DFT results

[MACE-MPA-0 (machine-learned potential)] hexagonal Ti4CdAlC2 in P-6m2, no. 187: enthalpy of formation = -0.67 eV/atom